Simulation summary

formula	case	theory	scandium–fluorine Wiberg bond order (WBO)
[ScF6]³⁻ anion in water	octahedral, spin multiplicity 1	ωB97M-V/SMD//B3LYP-D4 with no outer waters	0.47